Relaxed structures from a DFT study of a vacancy of O next to a vacancy of Si in SiO2 (P3221)

They can include metastable forms and reference structures, such as a clean host or a free molecule. Learned potentials proposed many of the starting structures, and made any amorphous part.

A periodic cell (O95Si47, charge -1, net moment 1 μB), relaxed in r2SCAN:
142
Lattice="-12.2978 4.2601 0 -2.4596 -12.7802 0 7.3787 4.2601 10.8319" pbc="T T T"
Si -6.04 -10.44 0.046
Si -5.986 -1.984 0.061
Si -10.956 -1.939 0.071
Si -8.553 2.221 0.078
Si -3.307 -6.193 0.38
O -11.984 -6.069 0.503
O -7.063 -6.073 0.614
O -9.451 -1.659 0.592
O -7.061 2.518 0.633
O -11.977 2.663 0.604
O -4.569 -10.184 0.651
O -4.615 -1.576 0.786
O -2.173 -2.323 1.027
O -2.126 -10.978 1.141
O -9.536 -6.924 1.051
O -7.041 -2.458 1.187
O -4.564 1.835 1.216
O -4.556 -6.683 1.295
O -11.829 -2.407 1.336
O -9.58 1.844 1.25
O -2.019 -5.898 1.372
Si -10.995 -6.609 1.672
Si -3.559 -10.688 1.812
Si -6.062 -6.464 1.823
Si -8.508 -2.197 1.791
Si -3.546 -2.171 1.844
Si -11.111 2.007 1.849
Si -6.055 2.023 1.786
O -11.61 -7.934 2.343
Si -0.773 -6.482 2.343
O -6.615 0.621 2.333
O -9.076 -3.589 2.363
O 0.606 -3.625 2.394
O -6.593 -7.827 2.512
O -4.126 -3.552 2.47
O -1.662 0.739 2.468
O -1.33 -7.979 2.692
O -10.812 -5.506 2.827
O -3.44 -9.542 2.945
O -6.081 -5.261 2.9
O -8.449 -1.119 2.996
O 1.269 -1.107 3.011
O -5.985 3.1 2.985
O -3.387 -1.143 3.071
Si -9.884 -4.382 3.505
Si -7.504 -8.546 3.635
Si -5.132 -4.152 3.593
Si -7.516 0.077 3.553
Si -10.055 4.289 3.566
Si -2.475 -8.494 3.702
Si -2.489 0.047 3.673
O -0.181 -5.899 3.79
O -3.333 -7.22 4.197
O -8.423 1.241 4.192
O 1.352 1.209 4.227
O -6.069 -3.015 4.251
O -3.521 1.107 4.327
O -8.502 -7.518 4.354
O -10.851 -3.464 4.358
O -0.917 -3.138 4.433
O -8.835 -4.981 4.562
O -6.488 -0.452 4.676
O -9.061 3.733 4.72
O -4.293 -4.849 4.782
O -1.475 -0.484 4.798
O -4.059 3.624 4.754
O -1.785 -9.177 4.991
Si 0.839 -6.402 5.013
Si -8.496 -6.297 5.402
Si -3.666 -6.193 5.397
Si -6.258 -1.878 5.391
Si -8.53 2.354 5.357
Si -1.078 -1.929 5.463
Si 1.258 2.191 5.503
Si -3.601 2.25 5.457
O 2.157 -5.702 5.811
O -7.084 2.619 6.033
O -7.052 -6.066 6.059
O 2.717 2.381 6.147
O -2.146 2.479 6.105
O -0.043 -6.82 6.295
O -2.388 -5.772 6.263
O -7.588 -2.176 6.257
O -4.924 -1.772 6.278
O -4.66 -6.95 6.422
O 0.238 -1.57 6.379
O 2.754 -2.428 6.495
O -2.306 -2.314 6.488
O -4.647 1.822 6.612
O -7.066 6.162 6.594
O 0.28 1.626 6.659
Si -9.02 -1.873 6.959
Si -6.042 -6.642 7.173
Si -1.298 -6.462 7.218
Si -3.71 -2.22 7.247
Si -6.12 2.084 7.216
Si 1.385 -2.191 7.315
Si -1.177 1.939 7.275
Si 3.79 2.03 7.293
O 2.896 -7.543 7.683
O -6.695 0.712 7.819
O -4.121 4.774 7.832
O -1.824 -7.831 7.883
O -4.097 -3.656 7.879
O 0.906 -3.627 7.882
O -1.764 0.594 7.928
O 3.458 0.639 8.039
O 3.537 -5.04 8.178
O -5.875 -5.542 8.332
O -0.932 -5.435 8.399
O -1.1 3.065 8.428
O -6.062 3.161 8.421
O 3.798 3.228 8.375
O -3.632 -1.142 8.46
O 1.717 -1.233 8.588
Si 2.272 -8.36 8.935
Si -5.006 -4.367 9.003
Si -0.062 -4.235 9.012
Si -7.594 0.053 8.988
Si -5.075 4.277 9.041
Si -2.682 -0.014 9.107
Si -0.183 4.223 9.066
Si 2.613 -0.054 9.235
O -1.04 -3.073 9.551
O -5.939 5.501 9.619
O 1.349 -7.32 9.745
O -6.033 -3.343 9.688
O -3.58 1.138 9.792
O -1.13 5.276 9.827
O -6.644 -0.885 9.88
O 1.616 1.044 9.873
O 4.222 -3.069 10.043
O 5.817 3.772 9.955
O -4.042 -4.945 10.147
O 0.863 3.575 10.106
O -1.711 -0.639 10.242
O -4.171 3.649 10.218
O 0.815 -4.789 10.252
O 3.619 -0.592 10.397
Si -6.077 -2.117 10.726
Si 6.273 2.413 10.74
Si -1.14 -2.044 10.789

A periodic cell (O95Si47), relaxed in HSEsol:
142
Lattice="-12.3311 4.2716 0 -2.4662 -12.8149 0 7.3987 4.2716 10.8366" pbc="T T T"
Si -6.097 -10.417 0.044
Si -11.013 -2.023 0.03
Si -6.085 -2.03 0.057
Si -8.8 2.11 0.281
Si -3.349 -6.299 0.36
O -12.063 -6.092 0.465
O -7.107 -6.125 0.6
O -9.548 -1.7 0.609
O -4.679 -10.138 0.742
O -9.598 -6.976 0.904
O -2.44 -2.438 0.885
O 0.022 -1.776 0.923
O -4.807 -1.508 0.867
O -7.365 2.416 0.921
O -2.214 -10.977 1.02
O -7.16 -2.535 1.138
O -4.739 1.995 1.118
O -4.609 -6.729 1.274
O -11.915 -2.454 1.285
O -2.064 -6.018 1.37
O -9.907 1.781 1.445
Si -11.006 -6.594 1.579
Si -3.592 -10.692 1.792
Si -6.109 -6.508 1.804
Si -8.567 -2.169 1.8
Si -3.7 -2.155 1.829
Si -6.137 2.052 1.877
Si -11.312 2.231 2.138
O -11.569 -7.881 2.345
Si -0.802 -6.598 2.315
O -1.675 0.763 2.445
O -6.643 -7.847 2.517
O -9.151 -3.47 2.506
O -4.244 -3.521 2.486
O -6.428 0.61 2.503
O -1.314 -8.076 2.708
O -10.763 -5.476 2.689
O -6.133 -5.302 2.866
O -8.415 -1.02 2.918
O -3.396 -9.614 2.971
O -3.356 -1.142 3.023
O 1.173 -0.703 2.992
O -6.032 3.155 3.034
O 0.484 -3.117 3.325
Si -9.95 -4.393 3.527
Si -5.221 -4.193 3.579
Si -7.44 0.053 3.613
Si -2.535 0.094 3.626
Si -10.002 4.49 3.594
Si -7.538 -8.543 3.659
Si -2.483 -8.527 3.715
O -0.159 -5.953 3.737
O -0.781 -2.746 3.902
O -3.328 -7.222 4.124
O -8.351 1.234 4.212
O -6.175 -3.103 4.268
O -3.575 1.134 4.272
O 1.566 1.426 4.312
O -8.509 -7.51 4.391
O -11.034 -3.625 4.397
O -8.917 -5 4.582
O -4.338 -4.888 4.728
O -9.073 3.724 4.653
O -6.518 -0.568 4.772
O -1.552 -0.422 4.795
O -4.086 3.638 4.756
Si 0.771 -6.537 5.026
O -1.829 -9.105 5.063
Si -3.735 -6.242 5.332
Si -1.053 -1.862 5.316
Si -8.511 2.382 5.324
Si -8.568 -6.299 5.434
Si -6.305 -2.012 5.445
Si -3.649 2.252 5.428
Si 1.287 2.343 5.597
O 2.107 -5.883 5.824
O -7.099 2.685 6.027
O -7.157 -6.05 6.138
O -2.197 2.443 6.07
O -2.291 -2.477 6.2
O 0.264 -1.67 6.212
O -4.774 -7.027 6.271
O -0.189 -6.862 6.268
O -2.507 -5.808 6.258
O -7.644 -2.282 6.292
O -4.944 -2.026 6.304
O 2.781 -2.39 6.439
O 2.668 2.572 6.356
O 0.253 1.707 6.648
O -4.697 1.815 6.571
O -7.166 6.188 6.583
Si -9.07 -1.951 6.976
Si -6.063 -6.647 7.139
Si -1.4 -6.441 7.225
Si -3.611 -2.335 7.164
Si 1.412 -2.176 7.237
Si -6.148 2.121 7.198
Si -1.203 2.02 7.253
Si 3.79 2.073 7.383
O 2.896 -7.585 7.777
O 0.949 -3.604 7.798
O -6.77 0.781 7.809
O -4.096 4.841 7.885
O -3.875 -3.677 8.034
O -1.679 0.674 7.964
O -1.97 -7.684 8.056
O 3.54 -5.063 8.116
O 3.452 0.658 8.063
O -5.736 -5.516 8.216
O -3.451 -1.14 8.24
O -0.928 -5.352 8.293
O -1.201 3.197 8.346
O -6.05 3.21 8.378
O 1.671 -1.175 8.478
O 3.887 3.192 8.527
Si -0.016 -4.21 8.923
Si -7.629 0.026 8.939
Si 2.316 -8.396 9.042
Si -4.925 -4.406 9.026
Si -2.63 -0.021 9.045
Si -5.063 4.287 9.042
Si -0.305 4.26 9.143
Si 2.611 -0.083 9.221
O -0.969 -3.043 9.467
O -5.988 -3.389 9.656
O -6.64 -0.949 9.737
O -5.902 5.503 9.666
O -3.583 1.068 9.762
O 1.4 -7.371 9.857
O 1.666 0.997 9.943
O 5.877 3.761 10.047
O 0.868 -4.799 10.125
O 4.223 -3.196 10.077
O 0.764 3.484 10.05
O -1.266 5.154 10.078
O -1.705 -0.659 10.198
O -4.204 3.585 10.203
O -4.207 -5.11 10.277
O 3.61 -0.725 10.325
Si -6.113 -2.14 10.655
Si -1.131 -2.061 10.725
Si 6.155 2.347 10.79

A periodic cell (O95Si47, charge -1, net moment 1 μB), relaxed in HSEsol:
142
Lattice="-12.3311 4.2716 0 -2.4662 -12.8149 0 7.3987 4.2716 10.8366" pbc="T T T"
Si -6.065 -10.474 0.053
Si -10.989 -1.954 0.064
Si -6.007 -2.014 0.076
Si -8.613 2.183 0.112
Si -3.316 -6.262 0.38
O -12.05 -6.083 0.487
O -7.11 -6.104 0.633
O -9.507 -1.656 0.615
O -12.068 2.654 0.646
O -4.622 -10.201 0.698
O -7.148 2.502 0.703
O -4.679 -1.561 0.841
O -9.597 -6.926 1.014
O -2.243 -2.335 0.962
O -2.167 -10.982 1.097
O -7.101 -2.464 1.163
O -9.682 1.836 1.249
O -4.622 1.855 1.183
O -4.594 -6.701 1.269
O -11.89 -2.4 1.309
O -2.047 -5.98 1.39
Si -11.04 -6.59 1.642
Si -3.571 -10.695 1.815
Si -6.083 -6.466 1.82
Si -8.543 -2.176 1.796
Si -3.568 -2.158 1.841
Si -6.083 2.043 1.804
Si -11.182 2.055 1.89
Si -0.776 -6.531 2.34
O -11.632 -7.895 2.352
O -9.114 -3.54 2.408
O -6.587 0.646 2.394
O -6.605 -7.803 2.548
O -4.131 -3.527 2.487
O 0.558 -3.535 2.542
O -1.642 0.779 2.498
O -1.297 -8.023 2.712
O -10.844 -5.46 2.759
O -3.413 -9.55 2.934
O -6.073 -5.243 2.864
O -8.441 -1.086 2.975
O -3.339 -1.129 3.043
O 1.278 -1.024 2.981
O -5.979 3.144 2.966
Si -9.921 -4.385 3.501
Si -7.502 -8.566 3.642
Si -5.13 -4.159 3.587
Si -7.504 0.074 3.577
Si -10.056 4.336 3.561
Si -2.451 -8.524 3.709
Si -2.46 0.049 3.677
O -0.147 -5.947 3.764
O -3.287 -7.243 4.201
O -8.411 1.222 4.227
O -6.066 -3.049 4.277
O 1.404 1.226 4.257
O -8.492 -7.577 4.41
O -10.879 -3.511 4.405
O -0.864 -3.137 4.424
O -3.504 1.073 4.352
O -8.875 -5.051 4.509
O -4.287 -4.888 4.743
O -6.496 -0.498 4.688
O -4.044 3.592 4.716
O -9.061 3.725 4.672
O -1.449 -0.5 4.782
O -1.789 -9.215 4.997
Si 0.828 -6.45 5.014
Si -8.541 -6.325 5.404
Si -3.686 -6.226 5.379
Si -6.289 -1.919 5.407
Si -1.08 -1.946 5.449
Si -8.562 2.361 5.351
Si -3.619 2.234 5.45
Si 1.254 2.197 5.524
O 2.129 -5.755 5.829
O -7.127 -6.058 6.098
O -2.19 2.472 6.131
O -7.143 2.634 6.06
O -7.647 -2.201 6.224
O 2.68 2.39 6.216
O -4.736 -6.978 6.336
O -0.106 -6.836 6.259
O -2.457 -5.808 6.307
O -4.989 -1.83 6.334
O -2.356 -2.31 6.422
O 0.186 -1.59 6.427
O 2.715 -2.398 6.453
O 0.244 1.632 6.637
O -4.702 1.833 6.572
O -7.134 6.195 6.566
Si -9.054 -1.881 6.952
Si -6.068 -6.639 7.15
Si -1.319 -6.459 7.221
Si -3.716 -2.218 7.246
Si -6.15 2.109 7.212
Si 1.379 -2.169 7.317
Si -1.19 1.964 7.276
Si 3.791 2.056 7.317
O 2.911 -7.538 7.714
O -6.718 0.756 7.846
O -4.115 4.828 7.848
O -1.823 -7.796 7.948
O -4.048 -3.629 7.948
O 0.954 -3.599 7.921
O -1.747 0.636 7.966
O 3.565 -5.037 8.133
O 3.493 0.681 8.092
O -5.828 -5.527 8.272
O -0.895 -5.405 8.347
O -3.609 -1.107 8.418
O -1.086 3.116 8.39
O -6.049 3.2 8.39
O 3.831 3.265 8.373
O 1.749 -1.196 8.558
Si 2.301 -8.378 8.947
Si -4.98 -4.389 9.009
Si -0.032 -4.236 9.007
Si -7.609 0.037 8.974
Si -5.066 4.295 9.034
Si -2.668 -0.01 9.107
Si -0.168 4.23 9.085
Si 2.658 -0.064 9.253
O -1.014 -3.099 9.569
O -5.925 5.503 9.635
O -6.019 -3.405 9.723
O 1.394 -7.359 9.786
O -6.662 -0.955 9.799
O -3.562 1.121 9.819
O 5.851 3.757 9.936
O -1.113 5.225 9.91
O 1.679 1.002 9.953
O -4.054 -5.032 10.137
O 4.252 -3.153 10.086
O 0.88 3.518 10.068
O 0.828 -4.83 10.231
O -1.704 -0.667 10.219
O -4.174 3.631 10.192
O 3.668 -0.666 10.368
Si -6.107 -2.144 10.704
Si 6.271 2.405 10.736
Si -1.147 -2.061 10.785

A periodic cell (O95Si47, charge -2), relaxed in HSEsol:
142
Lattice="-12.3311 4.2716 0 -2.4662 -12.8149 0 7.3987 4.2716 10.8366" pbc="T T T"
Si -8.581 -6.351 0.063
Si -6.098 -1.925 0.095
Si -6.12 -10.739 0.162
Si -3.402 -6.155 0.257
O -12.125 -6.038 0.535
O -7.077 2.572 0.529
O -12.025 2.667 0.519
O -9.563 -1.801 0.576
O -7.135 -6.126 0.73
O -4.718 -1.55 0.802
O -4.696 -10.594 0.877
O -2.248 -2.262 0.938
O -9.573 1.855 1.078
O -2.173 -11.074 1.177
O -4.594 -6.715 1.192
O -9.668 -6.639 1.21
O -2.119 -5.829 1.189
O -12.034 -2.457 1.152
O -7.136 -2.465 1.192
O -4.725 1.677 1.289
Si -11.108 1.918 1.7
Si -6.042 -6.513 1.843
Si -11.155 -6.381 1.785
Si -8.61 -2.233 1.798
Si -3.596 -2.131 1.788
Si -6.187 2.121 1.778
Si -3.557 -10.902 1.969
O -11.662 0.562 2.144
Si -0.93 -6.47 2.165
O -1.575 -7.944 2.485
O -11.624 -7.734 2.512
O -9.103 -3.604 2.459
O -4.163 -3.495 2.451
O -6.869 0.857 2.459
O -6.435 -7.894 2.562
O -11.154 -5.154 2.826
O 1.4 -1.152 2.826
O -1.374 0.557 2.779
O -6.072 3.351 2.811
O -6.005 -5.317 2.917
O -8.533 -1.095 2.928
O -3.494 -9.65 2.981
O -3.393 -1.088 2.986
Si -10.08 4.241 3.54
Si -7.402 -8.646 3.603
Si -2.523 -8.533 3.628
O -0.498 -5.841 3.572
Si -5.1 -4.167 3.582
Si -10.158 -4.11 3.586
Si -7.653 0.059 3.597
Si -2.19 -0.395 3.796
O -10.878 -2.866 4.242
O -3.377 -7.343 4.295
O -6.105 -3.133 4.301
O 1.268 1.023 4.278
O -1.255 -1.572 4.39
O -8.619 1.034 4.419
O -4.049 3.081 4.4
O -8.124 -7.522 4.494
O -9.292 -5.058 4.6
O -6.505 -0.549 4.553
O -4.136 -4.848 4.677
O -9.11 3.604 4.676
O -1.671 -9.247 4.787
O -2.942 0.598 4.846
Si 0.559 -5.797 4.948
O -0.149 -4.119 5.283
Si -8.639 -6.282 5.394
Si -3.779 -6.243 5.395
Si -6.32 -1.928 5.366
Si 1.228 2.159 5.408
Si -8.646 2.272 5.439
Si -0.88 -2.702 5.544
Si -3.505 1.989 5.452
O 2.037 -5.486 5.944
O -7.153 2.483 6.014
O -0.224 -6.665 6.094
O 2.662 2.33 6.081
O -5.058 -6.821 6.169
O -7.693 -2.11 6.203
O -4.935 -1.833 6.194
O -2.266 2.653 6.233
O -7.395 -5.745 6.264
O -2.345 -2.779 6.309
O -7.215 5.917 6.449
O -2.674 -5.951 6.505
O 0.107 -1.842 6.525
O -4.695 1.681 6.491
O 0.182 1.723 6.545
O 2.709 -2.342 6.667
Si -9.138 -1.77 6.928
Si -6.274 -6.49 7.149
Si -3.686 -2.353 7.093
Si -1.32 -6.454 7.208
Si -6.127 1.991 7.153
Si 3.746 1.982 7.201
Si -1.195 2.069 7.282
Si 1.331 -2.221 7.486
O 2.839 -7.435 7.718
O -4.289 4.915 7.739
O -4.22 -3.664 7.839
O -1.591 -7.875 7.932
O -6.63 0.641 7.851
O -1.719 0.714 7.939
O 3.351 0.674 8.037
O 3.554 -4.994 8.157
O -3.415 -1.208 8.203
O 3.871 3.24 8.183
O 0.995 -3.582 8.262
O -6.05 3.123 8.29
O -5.913 -5.533 8.378
O -0.903 -5.404 8.354
O -1.002 3.177 8.413
O 1.526 -1.086 8.616
Si 2.297 -8.425 8.866
Si -5.082 -4.32 9.01
Si -2.6 -0.086 9.011
Si -7.637 0.077 8.977
Si -5.092 4.228 8.955
Si -0.098 4.331 9.053
Si -0.047 -4.353 9.199
Si 2.48 0.045 9.229
O -1.061 5.473 9.623
O -6.088 -3.269 9.676
O -5.97 5.339 9.697
O -3.568 0.939 9.786
O 1.534 1.19 9.842
O 5.88 3.645 9.771
O 1.343 -7.587 9.858
O -1.078 -3.322 9.884
O 4.18 -2.969 9.9
O -6.821 -0.855 9.997
O -4.082 3.492 9.958
O -4.076 -4.84 10.134
O -1.607 -0.769 10.078
O 0.769 3.69 10.241
O 0.827 -5.072 10.345
O 3.464 -0.531 10.37
Si 6.296 2.352 10.68
Si -6.185 -2.099 10.771
Si -3.634 2.205 10.81
Si -1.164 6.584 10.792
